Compound & Space group & System & Functional & Remark & Result \\
\hline
AlInCu$_2$Se$_2$S$_2$ & P1 & n-type carriers & HSE06 + spin-orbit coupling & - & Seebeck coefficient at 600 K (doping 1e+18 per cm³) -366 μV/K; Seebeck coefficient at 600 K (doping 1e+19 per cm³) -180 μV/K; Seebeck coefficient at 600 K (doping 1e+20 per cm³) -59 μV/K \\
Au$_2$YSi$_2$ & I4/mmm & - & r2SCAN meta-GGA & - & percent change of axes for 1 percent of volume (a) 0.40; percent change of axes for 1 percent of volume (c) 0.20 \\
Ta$_2$FeZn$_2$O$_8$ & C2/c & - & r2SCAN+U & without LO-TO splitting & highest zone-center phonon 844 cm-1 \\
Al$_9$Ni$_3$Y & R32 & - & r2SCAN meta-GGA & - & electron phonon coupling lambda 0.13; three lowest branches share of lambda 8 %; superconducting temperature 0.00 K; superconducting temperature anisotropic 0.00 K; Sommerfeld coefficient with phonon enhancement 5.7 mJ/(K² mol of formula units); states of both spins at Fermi level 0.16 per eV per atom \\